First-principles data

## SnTh2S5 [Pbam]
r2SCAN+rVV10 results
formation enthalpy: -1.7 eV/atom

## IrSrAs [P2_13]
GGA-PBE results
formation enthalpy: -0.8 eV/atom

## FeSrH8 [Cmcm], ISPIN = 1
GGA-PBE results
formation enthalpy: -0.2 eV/atom

## strontium yttrium tantalate (Sr2YTaO6) [I4/m]
HSE results
formation enthalpy: -3.3 eV/atom